DFT results

OsTcO6 in P4/mmm, tetragonal was studied in PBEsol (remark: doubtful), where its mean distance to the nearest neighbour equals 1.859 Å.

PtNiGe2 in Pmc2_1, orthorhombic ((001)-plane biaxial strain: +2.4%, cell clamped out of plane) was studied in PBE, where its mean distance to the nearest neighbour equals 2.453 Å, its shortest distance from Ni to its first shell of neighbours equals 2.439 Å and its longest distance from Ni to its first shell of neighbours equals 2.572 Å.

Within PBE, hexagonal WC in P-6m2 (+3% biaxial strain in the (0001) plane, other dimensions held) is found to have a mean distance to the nearest neighbour of 2.248 Å, a shortest distance from C to its first shell of neighbours of 2.248 Å and a longest distance from C to its first shell of neighbours of 2.248 Å.

Within PBEsol, a sheet of Ti4SeS7 (+1.5% uniaxial strain along a shortest lattice vector) (remark: doubtful: the cells may differ in a second way, such as a distortion that only some of them made, so their differences needn't come from the stated change) is found to have a mean distance to the nearest neighbour of 2.376 Å, a shortest distance from Se to its first shell of neighbours of 2.467 Å, a longest distance from Se to its first shell of neighbours of 2.599 Å and a transverse strain in the plane of -0.444 %.

Ti2Ru3RhAl2 in P4/mmm (+2% biaxial strain in the (001) plane, other dimensions held) was studied in r²SCAN, where its mean distance to the nearest neighbour equals 2.620 Å, its shortest distance from Al to its first shell of neighbours equals 2.607 Å and its longest distance from Al to its first shell of neighbours equals 3.106 Å.

tin difluoride (SnF2) in P4_12_12, tetragonal (+1.6% strain along [100], no Poisson relaxation) was studied in PBE, where its mean distance to the nearest neighbour equals 2.118 Å, its shortest distance from Sn to its first shell of neighbours equals 2.118 Å and its longest distance from Sn to its first shell of neighbours equals 2.372 Å.

Within PBEsol, ordered Hf0.5Ti0.5NbN2 in P2/m, monoclinic ((001)-plane biaxial strain: +1.5%, cell clamped out of plane) is found to have a mean distance to the nearest neighbour of 2.184 Å, a shortest distance from Hf to its first shell of neighbours of 2.200 Å and a longest distance from Hf to its first shell of neighbours of 2.202 Å.

Within PBEsol, VNbAs2Cl2 in P2/m (+3% biaxial strain in the (010) plane, other dimensions held) is found to have a mean distance to the nearest neighbour of 2.470 Å, a shortest distance from Cl to its first shell of neighbours of 2.398 Å and a longest distance from Cl to its first shell of neighbours of 2.510 Å.

Within PBEsol, LuScSi2O7 in C2 (+3% biaxial strain in the (001) plane, other dimensions held) is found to have a mean distance to the nearest neighbour of 1.748 Å, a shortest distance from Si to its first shell of neighbours of 1.646 Å and a longest distance from Si to its first shell of neighbours of 1.658 Å.

PdAuAgIn in F-43m, cubic ((111)-plane biaxial strain: +1.5%, cell clamped out of plane) was studied in LDA, where its mean distance to the nearest neighbour equals 2.776 Å, its shortest distance from Ag to its first shell of neighbours equals 2.778 Å and its longest distance from Ag to its first shell of neighbours equals 2.818 Å.

Within PBEsol, Fe5Co3PtNi in Amm2, orthorhombic ((001)-plane biaxial strain: +2%, cell clamped out of plane) is found to have a mean distance to the nearest neighbour of 2.493 Å, a shortest distance from Fe to its first shell of neighbours of 2.461 Å and a longest distance from Fe to its first shell of neighbours of 2.665 Å.

ordered Rb0.5Li0.5PbCl3 in P4/mmm, tetragonal (with the lattice vectors of CsLiPb2Cl6) was studied in LDA, where its mean distance to the nearest neighbour equals 2.973 Å and its mean distance from the Rb site to its 12 nearest neighbours equals 3.915 Å.